Computed values

When the (110) surface of Ta3Mo (Fm-3m) (4.6 Å film) is calculated with r²SCAN, the E$_{surf}$ is 2.67 J/m².
We ran PBEsol on the (010) surface of VCr (Cmmm) (10.4 Å film) and found that its E$_{surf}$ is 3.08 J/m².
When the (11-20) surface of NiCo2Ge2 (P-6m2) (7.7 Å film) is calculated with PBEsol (remark: not the ground state), the E$_{surf}$ is 1.63 J/m².
When the (010) surface of Bi4SeTe5 (C2/m) (4.3 Å film) is calculated with r²SCAN (remark: doubtful: it includes the strain energy of another functional's geometry), the E$_{surf}$ is 0.22 J/m².
When the (001) facet of monoclinic Nb$_2$WMo$_8$ (C2/m) (6.8 Å film) is calculated with PBEsol, the E$_{surf}$ is 3.44 J/m².
When the (11$\bar{2}$0) facet of rhombohedral SrCuBi (R3m) (9.1 Å film) is calculated with PET-OMat-S (machine-learned potential), the E$_{surf}$ is 0.55 J/m².
When the (001) facet of monoclinic Ba$_2$InTe$_4$ (P2$_1$/m) (9.3 Å film) is calculated with HISS (remark: doubtful: it includes the strain energy of another functional's geometry), the E$_{surf}$ is 0.25 J/m².
We ran r²SCAN on the (110) facet of tetragonal Au$_4$Al$_3$ (I4/mmm) (7.3 Å film) and found that its E$_{surf}$ is 0.68 J/m².
We ran MACE-MPA-0 (machine-learned potential) on the (10-10) surface of IrRh2CoAl4 (R-3m) (6.0 Å film) and found that its E$_{surf}$ is 2.23 J/m².
When the (010) surface of LaCrS3 (Pnma) (7.5 Å film) is calculated with r2SCAN+rVV10 (remark: doubtful: it includes the strain energy of another functional's geometry), the E$_{surf}$ is 1.10 J/m².
We ran PBEsol on the (010) surface of Na3SbCo2O6 (C2/m) (4.5 Å film) and found that its E$_{surf}$ is 0.74 J/m².
When the (110) facet of monoclinic Ca$_2$Cr$_3$O$_8$ (C2/m) (15.3 Å film) is calculated with HSE06 (remark: doubtful: it includes the strain energy of another functional's geometry), the E$_{surf}$ is 0.90 J/m².
When the (11$\bar{2}$0) facet of trigonal MgLaNi$_2$Ga$_2$ (P$\bar{3}$m1) (6.3 Å film) is calculated with r²SCAN, the E$_{surf}$ is 1.33 J/m².
We ran PBEsol on the (100) facet of tetragonal ordered Cd$_{0.4}$Zn$_{0.6}$Se (I$\bar{4}$m2) (4.1 Å film) and found that its E$_{surf}$ is 0.31 J/m².
We ran r²SCAN on the (100) surface of Ti2VSi2Ge (Cmmm) (10.6 Å film) and found that its E$_{surf}$ is 1.56 J/m².
We ran PBEsol on the (001) facet of monoclinic Co$_2$Pd$_3$Ni$_4$ (C2/m) (16.5 Å film) and found that its E$_{surf}$ is 2.29 J/m².